At the r2SCAN+rVV10 level, interstitial H near the interface of amorphous SiO2 on monolayer MoS2 (0.4 Å into the monolayer MoS2 from interface 1, bonded to 1 O at charge +1, bonded to 1 S at charge -1) (remark: one site in one model; its depth differs with its charge; the same calculation in HSE06 missed its lab check) shows a transition level above valence band of monolayer MoS2 (+1/0) of 1.26 eV.

At the HISS level, an O vacancy with 2 N in place of 2 O beside it near the interface of amorphous Al2O3 on monolayer MoS2 (1.5 Å into the amorphous Al2O3 from interface 1) (remark: one site in one model; a metastable level in HSE06; includes a wider rearrangement of the stack; its depth differs with its charge; the same calculation in HSE06 missed its lab check) shows a transition level above valence band of monolayer MoS2 (+3/+2) of 1.12 eV.